DFT results

formula & functional & result \\
\hline
oxygen on Pt(111) at +1% strain & BEEF-vdW (Quantum ESPRESSO) & O adsorption energy at 1/4 ML coverage -1.14 eV; differential Ead of O (θ from 1/4 to 1/2 ML) -0.658 eV; work function shift at 1/4 ML coverage 0.20 eV; out-of-plane O vibration frequency at 1/4 monolayer 415 cm⁻¹ \\
O/Ir(111) at +6% strain & r²SCAN (our DFT code) & O adsorption energy at 1/4 ML coverage -2.30 eV; work function shift at 1/4 ML coverage -0.078 eV; out-of-plane O vibration frequency at 1/4 monolayer 375 cm⁻¹ \\
oxygen on Cu(111) at -1.5% strain & PET-MAD (a learned potential) & O adsorption energy at 1/4 ML coverage -2.62 eV; differential Ead of O (θ from 1/4 to 1/2 ML) -1.14 eV; differential Ead of O (θ from 1/2 to 1 ML) 0.598 eV; out-of-plane O vibration frequency at 1/4 monolayer 494 cm⁻¹ \\
oxygen on a monolayer of Al on Ru(0001) & r²SCAN (VASP, four layers) & O adsorption energy at 1/4 ML coverage -4.71 eV; differential Ead of O (θ from 1/4 to 1/2 ML) -4.66 eV; differential Ead of O (θ from 1/2 to 1 ML) -4.80 eV; work function shift at 1/4 ML coverage 0.34 eV; out-of-plane O vibration frequency at 1/4 monolayer 490 cm⁻¹ \\
O/Mo(1 ML)/W/Mo(110) system subjected to +9% strain & r²SCAN (our DFT code, free layers: 2, layers: 4) & O adsorption energy at 1/4 ML coverage -4.36 eV; differential Ead of O (θ from 1/4 to 1/2 ML) -4.18 eV; differential Ead of O (θ from 1/2 to 1 ML) -3.70 eV; out-of-plane O vibration frequency at 1/4 monolayer 440 cm⁻¹ \\
O/Ti(0001) at +2% strain & PET-MAD (a learned potential) & O adsorption energy at 1/4 ML coverage -7.30 eV; differential Ead of O (θ from 1/4 to 1/2 ML) -7.17 eV; differential Ead of O (θ from 1/2 to 1 ML) -6.36 eV; out-of-plane O vibration frequency at 1/4 monolayer 490 cm⁻¹ \\
O adsorbed on the Rh/Ir/Rh(111) sandwich structure & r²SCAN (VASP, four layers) & O adsorption energy at 1/4 ML coverage -2.11 eV; differential Ead of O (θ from 1/4 to 1/2 ML) -1.68 eV; differential Ead of O (θ from 1/2 to 1 ML) -0.713 eV \\
oxygen on a monolayer of Fe on Au on Ag(111) at -4.8% strain & BEEF-vdW (Quantum ESPRESSO) & O adsorption energy at 1/4 ML coverage -3.67 eV; differential Ead of O (θ from 1/4 to 1/2 ML) -3.06 eV; differential Ead of O (θ from 1/2 to 1 ML) -2.05 eV; work function shift at 1/4 ML coverage 0.32 eV; out-of-plane O vibration frequency at 1/4 monolayer 360 cm⁻¹ \\